Calculated properties

When Sc₂BaSnO₆ (R3, rhombohedral) is calculated with r2SCAN meta-GGA, the ΔEf is -3.05 eV/atom.

We ran HSE06 hybrid DFT on Rb₂ZnCl₄ (I4/mmm, tetragonal) and found that its calculated direct band gap is 5.086 eV.